First-principles data

Q: What does WC give for the (100) face of tetragonal Rb$_{2}$KTcO$_{4}$ [I-4] (6.3 Å thick)?
A: The calculated band gap is 0.45 eV.

Task: estimate the AM05 result for the (0001) face of rhombohedral Ru$_{2}$Co$_{5}$ [R-3m] (14.2 Å thick).
Answer: workfunction 5.07 eV

Task: estimate the HSE12 result for the (010) face of monoclinic strontium zirconium oxide (SrZrO$_{3}$) [C2/c] (10.0 Å thick) (remark: doubtful: it includes the strain energy of another functional's geometry).
Answer: surface energy 1.18 J/m2

Task: estimate the HISS result for the (100) face of tetragonal Rh$_{2}$PtIn [I4/mmm] (6.0 Å thick).
Answer: workfunction 4.95 eV